Formula & System & Method & Remark & Result \\
\hline
pristine Ta(110) & surface Ta atom (bonded to 10 Ta, and to N of the adsorbate; level with the adsorbate-free surface's top heavy atom; one of 3 alike) beside the adsorbed product of the step NH2* → NH* + H* (earlier: NH2 is adsorbed alone), adsorption density 0.81 nm⁻² & r2SCAN+rVV10 & the product may have lower forms & lower end of the Ta–Ta bond-length range 2.79 angstrom; length of the longest tantalum–tantalum bond 3.42 angstrom; tantalum–nitrogen bond distance to the adsorbate 2.07 angstrom \\
reaction Rh(CH2CHCH2)* → Rh* + CH2CHCH2* on Al/Rh-terminated RhAl(110) precovered with 3.0 I per nm² & supercell area of 1.01 nm² & harmonic transition-state theory on r2SCAN+rVV10//rev-vdW-DF2 & the same calculation in rev-vdW-DF2 missed its lab check on clean surfaces' barriers; DFT didn't follow the whole path & log₁₀ of the forward rate constant k$_f$ (s⁻¹) at 200 °C -0.2; log₁₀ of the forward rate constant k$_f$ (s⁻¹) at 300 °C 2.2; log₁₀ of the forward rate constant k$_f$ (s⁻¹) at 400 °C 3.9; 300 °C reverse rate constant per site at unit coverages, log10(k/s⁻¹) 4.6 \\